Calculated properties

Calculations on Mg5ZnSe2Te4 (No. 156) with GGA-PBEsol yield an elastic constant C13 of 27.62 GPa, an elastic constant C33 of 69.21 GPa, an elastic constant C44 of 11.63 GPa, a Poisson's ratio (Hill average) of 0.346, a longitudinal speed of sound in a polycrystal of 3.891 km/s and a transverse speed of sound in a polycrystal of 1.887 km/s.
Calculations on BaMn2Sb2 (I4/mmm) with HSE12s (remark: not the ground state; doubtful: it relaxed to a cell whose proportions differ from the given one's by over 8%; without LO-TO splitting) yield a top optical phonon of 191 cm-1.
Calculations on InB3AsPSb2 (P1) with r²SCAN yield a highest zone-centre vibration of the computed cell of 643.5 cm⁻¹ and an energy of mixing from InB3P2Sb2 and InB3As2Sb2 in the C2 structure of 0.725 meV/atom.
With GGA-PBEsol, we obtain for V2SiGe (No. 4) a longitudinal speed of sound in a polycrystal of 6.938 km/s, a transverse speed of sound in a polycrystal of 3.790 km/s and an elastic Debye temperature of 529.2 K.